DFT results

According to DFT (r2SCAN), Fe6Si2B [P-62m] has a Δa/a (%) per 1% ΔV/V of 0.28 and a linear strain along c (%) per 1% increase in volume of 0.45.
At the r2SCAN+rVV10 level, MgAl2Se2S2 [R-3m] shows a phonon contribution to the Helmholtz free energy (T = 50 K) of 44 meV per atom, a phonon contribution to the Helmholtz free energy (T = 100 K) of 41 meV per atom, a phonon contribution to the Helmholtz free energy (T = 200 K) of 27 meV per atom, a phonon contribution to the Helmholtz free energy (T = 298 K) of 4 meV per atom, a phonon contribution to the Helmholtz free energy (T = 600 K) of -109 meV per atom and a phonon contribution to the Helmholtz free energy (T = 1000 K) of -316 meV per atom.
At the r2SCAN + SOC level, LaAuSb [P63/mmc] (remark: The undoped crystal's own electrons and holes change the coefficient by 10 μV/K or more up to 10²⁰ per cm³ at 300 K, up to 10²⁰ at 600 K and up to 10²⁰ at 900 K, and the second set's often at heavier doping and lower temperature too. Those values hang on the overlap, and on giving electrons and holes the same relaxation time. r2SCAN can close a real gap. HSE06 gives these bands no gap) shows an intrinsic σ/τ at 300 K of 9.6 ×10¹⁸ per Ω m s, an intrinsic σ/τ at 600 K of 12 ×10¹⁸ per Ω m s and an intrinsic σ/τ at 900 K of 15 ×10¹⁸ per Ω m s.
At the r2SCAN+U level, sarcopside-type iron(II) phosphate (T = 600 K) shows a phonon frequency at which cumulative κ_lat reaches 50% of the total of 63 cm^-1 and a phonon frequency at which cumulative κ_lat reaches 90% of the total of 183 cm^-1.
At the r2SCAN + SOC level, electrons in BaMgAsF [P4/nmm] shows a Seebeck coefficient α for a doping density of 1e+18/cm³ at 300 K of -400 μV/K, a Seebeck coefficient α for a doping density of 1e+19/cm³ at 300 K of -211 μV/K and a Seebeck coefficient α for a doping density of 1e+20/cm³ at 300 K of -71 μV/K.
At the r2SCAN + SOC level, Al2SiO [No. 122] (remark: The undoped crystal's own electrons and holes change the coefficient by 10 μV/K or more up to 10²⁰ per cm³ at 300 K, up to 10²¹ at 600 K and up to 10²¹ at 900 K, and the second set's often at heavier doping and lower temperature too. Those values hang on the overlap, and on giving electrons and holes the same relaxation time. r2SCAN can close a real gap. HSE06 gives these bands no gap) shows a ni(300 K) of 1.9e+20 cm^-3, a ni(600 K) of 2.1e+20 cm^-3 and a ni(900 K) of 2.5e+20 cm^-3.
According to hybrid DFT (HSE06), Mg2CrV3O8 [No. 148] has an electronic dielectric constant of 4.11, a refractive index n of 2.03, a birefringence magnitude of 0.041, a normal-incidence reflectance below the band gap of 0.115 and an αe of 18.1 Å³ per formula unit.
At the DFT (r2SCAN) level, Ga2O(PO4) [No. 2] shows a specific heat cv at 298 K of 0.539 J/g·K.